First-principles data

1T-PtS2 (P-3m1), scheme: MBD-FI, parts: layers by HSE06 without dispersion (on r²SCAN+rVV10's structures) → exfoliation energy in HSE06 without a dispersion term -6.1 meV/Å²
tetradymite-type Bi2Te2Se, scheme: MBD-FI, parts: layers by HSE06 without dispersion (on r²SCAN+D4's structures) → exfoliation energy in HSE06 without a dispersion term 1.4 meV/Å²
ZrP2O6F2 (P-3m1, No. 164), scheme: MBD-FI, parts: layers by HSE06 without dispersion (on r²SCAN+D3's structures) → exfoliation energy in HSE06 without a dispersion term -4.1 meV/Å²